First-principles data

Formula & Space group & Method & Result \\
\hline
Mg$_3$Al & Pm$\bar{3}$m & DFT (r2SCAN) & field gradient Vzz (Mg) -0.01 ×10²¹ V/m²; field gradient Vzz (Al) 0.00 ×10²¹ V/m² \\
SrAg$_2$ZrCl$_8$ & P$\bar{1}$ & r2SCAN+rVV10 & field gradient Vzz (Zr) 5.63 ×10²¹ V/m²; field gradient's asymmetry (Zr) 0.58; quadrupole coupling size (Zr) 24.0 MHz; highest NQR line (Zr) 6.79 MHz \\
C10H10O5Pb & P-1 & r2SCAN+rVV10 & field gradient Vzz (Pb) -8.53 ×10²¹ V/m²; field gradient's asymmetry (Pb) 0.08 \\
CaFeCoB$_2$ & I$\bar{4}$m2 & DFT (r2SCAN) & field gradient Vzz (Co) 4.42 ×10²¹ V/m²; field gradient's asymmetry (Co) 0.14; quadrupole coupling size (Co) 44.9 MHz; highest NQR line (Co) 9.60 MHz; field gradient Vzz (B) 1.45 ×10²¹ V/m²; field gradient's asymmetry (B) 0.21 \\
YSc3Pd2 & Pmc21 & DFT (r2SCAN) & field gradient Vzz (Y) 1.04 ×10²¹ V/m²; field gradient's asymmetry (Y) 0.21 \\
Ti$_5$Ni$_2$Zn$_4$ & Pbam & DFT (r2SCAN) & field gradient Vzz (Ni) 4.47 ×10²¹ V/m²; field gradient's asymmetry (Ni) 0.24; quadrupole coupling size (Ni) 17.5 MHz; highest NQR line (Ni) 8.83 MHz \\
CaLaMg$_2$Sn$_2$ & P$\bar{3}$m1 & DFT (r2SCAN) & field gradient Vzz (Ca) -0.99 ×10²¹ V/m²; field gradient's asymmetry (Ca) 0.00; quadrupole coupling size (Ca) 0.973 MHz; highest NQR line (Ca) 0.208 MHz; field gradient Vzz (La) -2.71 ×10²¹ V/m²; field gradient's asymmetry (La) 0.00 \\
KSrBO$_3$ & P6$_3$/mmc & DFT (r2SCAN) & field gradient Vzz (O) -6.30 ×10²¹ V/m²; field gradient's asymmetry (O) 0.55; quadrupole coupling size (O) 3.90 MHz; highest NQR line (O) 1.11 MHz \\
Sr$_2$MgZnBi$_4$ & I$\bar{4}$m2 & r2SCAN+rVV10 & field gradient Vzz (Sr) 0.82 ×10²¹ V/m²; field gradient's asymmetry (Sr) 0.31; quadrupole coupling size (Sr) 6.04 MHz; highest NQR line (Sr) 0.999 MHz; field gradient Vzz (Mg) -0.36 ×10²¹ V/m²; field gradient's asymmetry (Mg) 0.00 \\
calcium metaborate dihydrate & C2/c & DFT (r2SCAN) & field gradient Vzz (Ca) 2.43 ×10²¹ V/m²; field gradient's asymmetry (Ca) 0.75; quadrupole coupling size (Ca) 2.39 MHz; highest NQR line (Ca) 0.482 MHz; field gradient Vzz (B) 0.36 ×10²¹ V/m²; field gradient's asymmetry (B) 0.65 \\
MnGeOS & P4/nmm & DFT (r2SCAN) & field gradient Vzz (S) 2.04 ×10²¹ V/m²; field gradient's asymmetry (S) 0.00; quadrupole coupling size (S) 3.42 MHz; highest NQR line (S) 1.71 MHz \\
Sr$_3$PdZn$_2$ & Pnma & DFT (r2SCAN) & field gradient Vzz (Pd) 5.10 ×10²¹ V/m²; field gradient's asymmetry (Pd) 0.37; quadrupole coupling size (Pd) 81.4 MHz; highest NQR line (Pd) 23.8 MHz \\